Simulation summary

TASK gives V_Si near the Al<sub>2</sub>O<sub>3</sub>/Si(001) interface (0.4 Å into the Si from interface 2, the lower (001) face of Si against Al2O3, at a site bonded to 2 O + 2 Si) (remark: one site in one model; includes a wider rearrangement of the stack; the carrier is trapped on other atoms nearby; its rebonding leaves an atom further out short of a bond; not converged with the cell's size; the same calculation in HSE06 missed its lab check) an effective correlation energy U_eff at charge state +1 of 0.06 eV and an effective correlation energy U_eff at charge state 0 of 0.92 eV.
harmonic transition-state theory on rev-vdW-DF2 gives the reaction Ni(CH2CHCH2)(Cp)* → Ni(Cp)* + CH2CHCH2* on Ni/Si-terminated NiSi(111) precovered with 7.8 Ni per nm² (1.16 nm² cell) (remark: this method missed its lab check on clean surfaces' barriers; an adsorbed state may be short-lived; the barrier may be far too high, as the top wasn't joined to the reactant; a lower path, on which other bonds change too, may exist; no saddle, as the path falls straight to the products; may be too fast, as any rise to the separated fragments isn't counted) a log10(k<sub>1</sub>/s⁻¹), forward step, T = 200 °C of 9.4, a log10(k<sub>1</sub>/s⁻¹), forward step, T = 300 °C of 10.0 and a log10(k<sub>1</sub>/s⁻¹), forward step, T = 400 °C of 10.4.
rev-vdW-DF2 gives the transition state of oxygen in-diffusion at the Co–Si-terminated CoSi<sub>2</sub>(110) surface (the most weakly bound atom of an adsorbed layer of 9.9 O atoms/nm² (8 per cell), with the others left on the surface, between its most stable site up to 2.15 Å deep and that 2.15 to 4.3 Å deep) a height of the oxygen atom over the uppermost atoms of the pristine surface of -1.64 Å, a distance between O and the closest Si atom of 1.70 Å, a distance between O and the closest Co atom of 1.93 Å, a nearest-neighbor O–O distance between this atom and the rest of the layer of 2.80 Å and a Bader effective charge of O of -1.42 e.
LC-ωPBE-D3(BJ)/SMD//B3LYP-D4 predicts that the aqueous cleavage of the Ge-H bond of GeH2(GeH3)-H (a cluster model of germanium) by HF with H3O⁺ (3 further explicit waters, etchant at 1 mol/L, its parts already together, direct path with no adduct) (remark: this method missed its lab check; the change with temperature is unreliable; ωB97M-V's barriers for Ge and SiGe are far above those from measured etch rates) has a lg(k/s⁻¹) per bond from Eyring theory at 80 °C and c(preassociated etchant) = 1 mol/L of -8.9.
HSE predicts that Sc on Hf's site next to a vacancy of O in monoclinic HfO2 (P21/c) (in its lowest form at each charge) (remark: the supercell may bias an open shell's anisotropy; not checked against measurements) has a ΔE<sub>f</sub> (q = 0) at a hydrostatic volume change ΔV/V<sub>0</sub> = -1.5% of -29 meV, a ΔE<sub>f</sub> (q = 0) at a hydrostatic volume change ΔV/V<sub>0</sub> = +1.5% of 31 meV, a formation enthalpy change of the defect in charge state 0 with -2% equibiaxial strain in the (001) plane of -75 meV, a formation enthalpy change of the defect in charge state 0 with +2% equibiaxial strain in the (001) plane of 15 meV, a change in defect formation energy at -1% strain under uniaxial stress along [100], charge state 0 of 1 meV and a change in defect formation energy at +1% strain under uniaxial stress along [100], charge state 0 of -3 meV.
r2SCAN+rVV10 with HSE06 band edges predicts that the point defect Rh<sub>Ge</sub> in cristobalite-like GeSe<sub>2</sub> (I-42d) (remark: such peaks were too low in GaN) has a PL band maximum ħω_max for radiative capture of a CBM electron in charge state 0 of 0.99 eV.
one-shot HSE06 on r2SCAN+rVV10 orbitals and geometries predicts that an isolated slab with 8 metal-atom layers built from bulk P42/nmc ZrO<sub>2</sub> in the (112) orientation (indexed on a 3.6 × 3.6 × 5.2 Å cell, with 1 × (O replaced by NH) on each face per 37 Å² cell) (remark: not checked against measurements; sensitive to the arrangement of H; the k-mesh can miss a band edge) has an electron affinity χ (two-surface average) of 1.48 eV and a computed bandgap energy (counting any surface states) of 5.13 eV.
r2SCAN+rVV10 gives a single Pt adatom on Ta(110) under 1.5% of biaxial compression a distance to the closest Ta atom at the energetically most favorable site of 2.53 Å, a h<sub>ad</sub> at the global-minimum site (zero at the clean surface's outermost atom) of 1.87 Å, a net Bader charge at the lowest-energy adsorption site of -1.05 e and a magnitude of the adatom's Hirshfeld magnetic moment (spin only) at the lowest-energy site of 0.00 μB.
HISS predicts that OH-decorated Ge dangling bond with three Ge back-bonds near the GeO<sub>2</sub>/Ge(001) interface (0.8 Å into the Ge from interface 1) (remark: one site in one model; the site was built around H, so may be tight; a lower structure may be missing; not checked against measurements) has a reaction energy for passivation exchanging atoms with gas-phase O<sub>2</sub> and H<sub>2</sub>, Fermi level at mid-gap of Ge, exothermic negative of -3.16 eV and a reaction energy ΔE of defect + H<sub>2</sub>O → passivated defect + 1/2 H<sub>2</sub> (Fermi level at Ge midgap, negative when exothermic) of -0.41 eV.
LAK on r2SCAN geometries predicts that an In atom (bonded to 6 O; 3.75 Å from the defect) at an O vacancy with one H 2.2 Å away (charge -1; as H on metal; the missing O was bonded to 2 Ga and 1 Zn; the metals nearest to the vacant site are Ga at 1.6 Å, Ga at 1.6 Å, Zn at 2.1 Å, Ga at 3.2 Å and Zn at 3.4 Å) in amorphous InGaZnO4 (cooled at 3 K/ps) (remark: such values missed their lab check, which had only other elements; a learned potential made the glass; metals trap two of the electrons, and in HSE06 such forms are almost never as stable as charge +1) has a ¹¹⁵In nuclear quadrupole coupling constant (C_Q) of 223 MHz.
detailed balance with unit sticking on r2SCAN+rVV10//rev-vdW-DF2 predicts that Al(C<sub>2</sub>H<sub>5</sub>)F<sub>2</sub> on the mixed aluminum/ruthenium-terminated RuAl (110) surface (remark: the same calculation in rev-vdW-DF2 missed its lab check on binding energies; the slab's lower magnetic state isn't used) has a base-10 logarithm of the desorption rate constant in s⁻¹ at 200 °C of -4.4, a base-10 logarithm of the desorption rate constant in s⁻¹ at 300 °C of -0.5 and a base-10 logarithm of the desorption rate constant in s⁻¹ at 400 °C of 2.3.
RPBE on rescaled PBEsol geometries predicts that an unsupported (100) film with a thickness of 2.94 nm, made of Co (Fm-3m) (17 atomic layers, 300 K, current along [011]) (remark: not checked against measurements; a lower magnetic state may have been missed) has a ballistic Landauer conductance per width of 54.0 G₀/nm, an area-normalized ballistic conductance of 1.39 ×10¹⁵ S/m², a conductance per unit cross section relative to bulk in the ballistic limit of 0.869, a (σ/τ)/(σ/τ)_bulk at equal constant τ of 0.865 and a G↑/(G↑ + G↓) in the ballistic limit (↑ = majority spin) of 37 %.
harmonic transition-state theory on optB88-vdW//rev-vdW-DF2 gives the reaction Al(N(CH3)2)* → Al* + N(CH3)2* on Al/Rh-terminated RhAl(110) precovered with 15.8 Al per nm² (1.01 nm² cell) (remark: the same calculation in rev-vdW-DF2 missed its lab check on clean surfaces' barriers; the surface itself rearranges) a log10(k<sub>1</sub>/s⁻¹), forward step, T = 200 °C of 9.0, a log10(k<sub>1</sub>/s⁻¹), forward step, T = 300 °C of 9.8, a log10(k<sub>1</sub>/s⁻¹), forward step, T = 400 °C of 10.4 and a log10 of the reverse rate constant in s⁻¹ at 300 °C, per site at unit coverages of 12.3.
r2SCAN molecular dynamics predicts that the recoil ejection of O from the surface of initially clean Al(110) surface with O at a coverage of 13.3 × 10¹⁴ cm⁻² (kick along the outward normal to the O atom, which has 2 O-Al bonds to the surface and is outermost, 0.90 nm² cell at 0 K) (remark: this method missed its lab check on differences between elements' cohesive energies) has a threshold recoil energy of 10.4 eV and a recoil-threshold to frozen-atom-removal energy ratio of 1.16.
r2SCAN ΔSCF on r2SCAN+rVV10 geometries predicts that an F atom (bonded to 2 Pd of the surface) of reacted ClF3 (split into Cl (on Pd) and 3 × F (on Pd)) on adsorbate-free Pd (111) facet (coverage 0.95 per nm²) (remark: its lab check passed, but had no case like this; other products may be lower) has a BE(F 1s) relative to the Fermi edge with single-line experimental calibration of 681.87 eV.
r2SCAN+rVV10 gives (Ba, Hf) co-substituted perovskite SrTiO<sub>3</sub> (4 Ba on Sr sites and 4 Hf on Ti sites per 8 formula units) (one quasi-random cell, stress-free, space group Cc, pseudocubic axes a ≤ b ≤ c) (remark: not checked against measurements; omits the quantum motion that keeps real SrTiO3 non-polar; includes local shifts around the defects) an average polar shift of Ti in the a direction of 0.067 Å, a b component of the average Ti polar displacement of 0.095 Å, an average Ti polar off-centering along c of 0.095 Å and an ionic polarisation using formal charges of 12.3 μC/cm².
LAK on r2SCAN geometries predicts that a Ga atom (bonded to 4 O; to 5 O without the defect; 2.78 Å from the defect) at interstitial H (charge -1; as a hydroxyl; nearest metals Ga at 2.4 Å, Ga at 2.4 Å, Ga at 2.5 Å, In at 2.6 Å and Ga at 2.8 Å) in amorphous In-Ga-Zn oxide (In:Ga:Zn = 1:4:1) (remark: such values missed their lab check; a learned potential made the glass; metals trap two of the electrons, and in HSE06 such forms are almost never as stable as charge +1; includes a lasting rearrangement of the glass) has a ⁷¹Ga NMR quadrupolar coupling parameter C_Q of -22.3 MHz.
TASK gives oxygen vacancy with incorporated nitrogen near the interface between amorphous HfO<sub>2</sub> and the amorphous In<sub>3</sub>GaZn<sub>2</sub>O<sub>8</sub> beneath it (0.0 Å into the amorphous HfO2 from interface 2) (remark: one site in one model; shallow levels aren't counted; a nearby site is lower; a lower state of another sort isn't counted; includes a wider rearrangement of the stack; a more oxidized form may be more stable) a q(E<sub>F</sub> = E<sub>VBM</sub>), a-In<sub>3</sub>GaZn<sub>2</sub>O<sub>8</sub> of 5 e.
collision-limit rate theory on CCSD(T)//ωB97X-D3(BJ) gives the gas-phase ligand exchange TiH3Br + AlH3 → TiH4 + AlH2Br (remark: not checked against measurements; no saddle was found, and the real rate may be far lower; the pair may be trapped as a complex) a decadic logarithm of an upper limit on the reaction rate constant in cm³ per molecule per second at 100 °C in the high-pressure limit of -17.8, a decadic logarithm of an upper limit on the reaction rate constant in cm³ per molecule per second at 200 °C in the high-pressure limit of -16.0, a decadic logarithm of an upper limit on the reaction rate constant in cm³ per molecule per second at 300 °C in the high-pressure limit of -14.8 and a decadic logarithm of an upper limit on the reaction rate constant in cm³ per molecule per second at 400 °C in the high-pressure limit of -14.0.
r²SCAN gives Sn diffusing along the (10-12)[1-210] STGB of hcp Ru (remark: this method missed its lab check) an E<sub>a</sub> along [1-210], with any defect formation energy included of 3.62 eV, an E<sub>a</sub> along [10-1-1], with any defect formation energy included of 4.14 eV, an activation energy in the easiest direction minus the bulk value of -1.16 eV and an effective boundary activation energy with segregation, Q<sub>gb</sub> + E<sub>seg</sub>, minus the bulk activation energy (lowest-Q direction) of -1.66 eV.
HISS gives a germanium dangling bond with three silicon neighbors near the interface between SiO<sub>2</sub> and relaxed Si<sub>0.75</sub>Ge<sub>0.25</sub>(001) (0.5 Å into the Si0.75Ge0.25 from interface 2, total charge +1, reaction: Ge-H → bare Ge + H in a nearby bond) (remark: one path at one site in one model; the same calculation in HSE06 missed its lab check) a relative energy of the transition state, referenced to the neutral passivated site and a Si<sub>0.75</sub>Ge<sub>0.25</sub> VBM hole of 2.38 eV.
PBE0-D3(BJ)/SMD//B3LYP-D4 with no outer waters and a literature proton hydration energy gives the aqueous deprotonation reaction [Pd(C<sub>5</sub>H<sub>7</sub>O<sub>2</sub>)(H<sub>2</sub>O)<sub>2</sub>]⁺ → [Pd(C<sub>5</sub>H<sub>7</sub>O<sub>2</sub>)(OH)(H<sub>2</sub>O)] + H⁺ (ligand, in any protonation state: acetylacetonate) (remark: the same calculation in ωB97M-V/SMD missed its lab check; the method's mean absolute error on like measurements is 4.1 log units; a structure keeps a stray imaginary mode) a −log K<sub>a</sub> at 25 °C of 5.9.
r2SCAN+rVV10 gives the removal of one surface atom as CuBr(g) on initially bare (111)-oriented Cu<sub>2</sub>O after a surface uptake of 7.3 × 10¹⁴ HBr/cm² (1.24 nm² cell) (remark: not checked against measurements; a rebuilt layer, which a real surface needn't reach; an upper bound) an E<sub>rem</sub>, lowest value among the sites found, any ligands sourced from the surface of 2.49 eV.
binary-encounter-Bethe (BEB) theory on Hartree-Fock orbitals with an ωB97M-V threshold predicts that gaseous SnEt3Cl (name: chlorotriethyltin) (remark: this method missed its lab check) has a peak electron-impact TICS of 23.7 Å².
r²SCAN gives an ordered alloy formed by replacing 1 out of every 8 Ga atoms with Cd in GaAs (F-43m) (neutral Ga7CdAs8 cell of symmetry F-43m, in shear on (111) along [11-2], other stresses relaxed) a strain normal to the shear plane at 21% shear strain of -0.3 %, a strain normal to the shear plane at 24.5% shear strain of -0.5 %, a strain normal to the shear plane at 28% shear strain of -0.7 %, a strain normal to the shear plane at 31.5% shear strain of -0.9 %, a strain normal to the shear plane at 35% shear strain of -1.1 % and a strain normal to the shear plane at 38.5% shear strain of -1.3 %.
CCSD(T)//ωB97X-D3(BJ) predicts that the gas-phase ligand exchange AlH(CH3CH(CH3)O)(CH3) + SiH4 → AlH2(CH3CH(CH3)O) + SiH3CH3 (remark: not checked against measurements) has an enthalpy of reaction at 298 K of 6.9 kJ mol⁻¹.
LAK on r2SCAN geometries predicts that an In atom (bonded to 5 O at 2.09 to 2.20 Å) in amorphous indium-gallium oxide (1:5 In:Ga) (defect-free, quenched sample 8) (remark: such values missed their lab check, which had only other elements; a learned potential made the glass; the sign means little, as η is near 1) has a ¹¹⁵In nuclear quadrupole coupling constant (C_Q) of 242 MHz.
RPBE//r2SCAN+rVV10 gives the reaction SiHCl3(g) → SiCl3* + H* (dissociative adsorption; SiCl3 goes to the Sn atom and H to the Ge atom) at the two atoms of one dimer (bare Ge and bare Sn) on clean Ge(001)-2×1 (2.56 nm² cell) (remark: r2SCAN+rVV10 missed its lab check on barriers) an activation energy with respect to the adsorbed reactant of 0.78 eV, an E<sub>TS</sub> relative to separated reactants of 1.05 eV, an E<sub>a</sub>,rev of 1.46 eV and an overall reaction barrier, maximum energy rise from any state to a subsequent state of 1.05 eV.
r²SCAN gives an extra Al atom in amorphous La2Hf2O7 (charge +3, mean over cells) (remark: a learned potential made the glass) a Q<sub>Bader</sub>(Al) at the initial minimum of the migration path of 2.55 e, a N↑ − N↓ in the initial state of migration of 0.0 μB, a d<sub>NN</sub>(Al) in the initial state of migration of 1.71 Å and a glass strain energy at the initial minimum of the migration path of 6.93 eV.
RPBE//rev-vdW-DF2 predicts that the reaction Ni(CH2CHCH2)(Cp)* → Ni(cyclo[CCHCHCHCH])(CH2CHCH2)* + H* on Al/Ni-terminated NiAl(110) precovered with 4.3 C2H5 per nm² (0.94 nm² cell) (remark: the layer rearranges into a higher form than its reference, and a lower one may exist; the reactant is unbound in this method, so this means little) has a forward activation barrier from the adsorbed reactant of 2.01 eV.
binary-encounter-Bethe (BEB) theory on G0W0 levels//ωB97X-D3(BJ) gives gaseous RuMe(CO)2 (name: dicarbonyl(methyl)ruthenium) (remark: not checked against measurements) a peak electron-impact TICS of 16.0 Å² and a peak position of the electron-impact ionization cross section of 80 eV.
r2SCAN+rVV10 gives Ti-doped antipolar orthorhombic Pbca HfO<sub>2</sub> with 12.5% of the cation sites occupied by Ti (clamped to the polar phase's (001) plane at +2% biaxial strain, in its own lowest orientation, one quasi-random Hf28Ti4O64 cell) (remark: not checked against measurements) a relative energy with respect to the ferroelectric Pca2_1 film of -11.9 meV per formula unit.